Simulation summary

Crystal  System  Functional  Maximum kinetic energy of any atom other than the PKA at a recoil energy of 11.9 eV [eV]  Maximum kinetic energy of any atom other than the PKA at a recoil energy of 14.3 eV [eV]  Maximum kinetic energy of any atom other than the PKA at a recoil energy of 17.2 eV [eV]  Maximum kinetic energy of any atom other than the PKA at a recoil energy of 24.8 eV [eV]
InGaZnO4  lattice O atom given an initial recoil energy, layered structure with Ga/Zn ordering, lattice parameters b < a < c, bonded to 1 Ga and 3 In, 182-atom cell, 0 K, knock-on direction roughly 3° off [-100], 28° away from the nearest bond direction, path passing 1.1 Å from the In atom 2.0 Å ahead  r²SCAN molecular dynamics  1.9  2.3  2.7  7.8